Simulation summary

crystal & symmetry & theory & magnetization M [μB per atom] \\
\hline
NaNp$_{2}$F$_{7}$ & C2/m & DFT-r2SCAN & 0.0 \\